Task: estimate the r2SCAN result for an In atom (bonded to 6 O; 3.76 Å from the defect) at interstitial H (charge -1; as a hydroxyl; nearest metals Zn at 2.4 Å, Ga at 2.4 Å, Zn at 2.7 Å, In at 3.1 Å and In at 3.3 Å) in am-InGaZnO4 (remark: not checked against measurements; a learned potential made the glass; metals trap two of the electrons, and in HSE06 such forms are almost never as stable as charge +1; includes a lasting rearrangement of the glass; without the cell's charged background, about 0.2 eV higher per unit of positive charge; with the core hole its sign may differ).
Answer: initial-state indium 1s core-electron binding energy minus its mean value in the film without defects 0.20 eV and initial-state ΔBE(In 1s) vs. the same atom without the defect 0.23 eV